Calculated properties

ordered Cs0.5Li0.5GdS2 (Cmcm) | r2SCAN+rVV10 | enthalpy of formation -2.11 eV per atom
Y3RhCu2 (P4/mmm) | r²SCAN | enthalpy of formation -0.43 eV per atom
BaAg2GeSe3S (Cm) | r2SCAN+rVV10 | enthalpy of formation -0.86 eV per atom
CoNb4Se8 (P63/mmc) | r²SCAN | enthalpy of formation -0.96 eV per atom
RhPdBi4 (P4/mmm) | r2SCAN+rVV10 | enthalpy of formation -0.19 eV per atom
Ti4V9Al11 (Cmmm) | r²SCAN | enthalpy of formation -0.28 eV per atom
WRu2Ir (Cmcm) | r²SCAN | enthalpy of formation -0.24 eV per atom
Rb4Ce3UTe8 (R-3m) | r2SCAN+rVV10 | enthalpy of formation -1.56 eV per atom
C4H4N8 (P21/c) | r2SCAN+rVV10 | enthalpy of formation 0.30 eV per atom
olivine MnFeSiO4 | r2SCAN+U | enthalpy of formation -2.37 eV per atom
U2Pu3NbN6 (C2/m) | r²SCAN | enthalpy of formation -1.56 eV per atom
MgSnP2O7 (P-1) | r²SCAN | enthalpy of formation -2.35 eV per atom
Ba2Ga7Ge (P-4m2) | r²SCAN | enthalpy of formation -0.48 eV per atom
Zr3IrPd2 (Cmmm) | r²SCAN | enthalpy of formation -0.72 eV per atom
FeTi3(PO4)6 (R3) | r2SCAN+U | enthalpy of formation -2.48 eV per atom
ScZr5P6 (C2/m) | r²SCAN | enthalpy of formation -1.56 eV per atom